Simulation summary

Crystal; Space group; Case; Method; Remark; Transition level above valence band (+1/0) [eV]; Transition level below conduction band (+1/0) [eV]
rutile SnO2; P42/mnm; interstitial O, net spin 1 μB at charge +1 and 0 μB at charge 0; DFT (r2SCAN); "one charge would lose its carrier to a band; this method missed its lab check"; -0.01; 1.79